Compound & System & Theory & Remark & Result \\
\hline
a-In-Ga-O (cation ratio In:Ga = 3:1) & Ga atom (bonded to 5 O; 3.02 Å from the defect) at interstitial H (charge -1; as H on metal; nearest metals In at 1.8 Å, In at 1.9 Å, Ga at 2.8 Å, Ga at 3.0 Å and Ga at 3.7 Å) & LAK on r²SCAN geometries & such values missed their lab check; a learned potential made the glass; usually not the lowest form at this charge & ⁷¹Ga C_Q 10.9 MHz \\
amorphous InGaZnO4 of low density (4.75 g/cm³) & Ga atom (bonded to 4 O; 2.43 Å from the defect) at interstitial H (charge -1; as a hydroxyl; nearest metals Ga at 2.4 Å, Zn at 2.6 Å, In at 2.6 Å, Ga at 3.0 Å and Ga at 3.1 Å) & LAK on r²SCAN geometries & such values missed their lab check; a learned potential made the glass; metals trap two of the electrons, and in HSE06 such forms are almost never as stable as charge +1; includes a lasting rearrangement of the glass & ⁷¹Ga C_Q 27.5 MHz \\
a-Ga-Zn-O (cation ratio Ga:Zn = 1:5) & Ga atom (neighbours O at 1.78, 1.81 and 1.89 Å; H at 1.66 Å; nearest metal Zn at 2.82 Å; 1.66 Å from the defect) at an O vacancy holding two H (charge 0; as two H on metals; the missing O was bonded to 2 Ga and 1 Zn; nearest metals Ga at 1.7 Å, Zn at 1.9 Å, Ga at 2.9 Å, Zn at 3.4 Å and Zn at 3.6 Å) & r2SCAN & such values missed their lab check; a learned potential made the glass; includes a lasting rearrangement of the glass & ⁷¹Ga C_Q -22.3 MHz; electric field gradient asymmetry parameter 0.69 \\
amorphous In-Ga-Zn oxide (In:Ga:Zn = 3:1:1) & Ga atom (bonded to 4 O; to 5 O without the defect; 3.88 Å from the defect) at interstitial H (charge +1; as a hydroxyl; nearest metals In at 2.6 Å, Zn at 2.7 Å, In at 2.7 Å, Ga at 2.7 Å and In at 2.8 Å) & HSE06 on r²SCAN geometries & such values missed their lab check; a learned potential made the glass & ⁷¹Ga C_Q 20.6 MHz \\